{"formula": "CrWMo2O12", "sg": "P4", "xc": "DFT (LDA)", "remark": "doubtful: it includes the strain energy of another functional's geometry", "formation energy referenced to the P4cc phases of WMoO6 and CrMoO6 [meV per atom]": 25.69}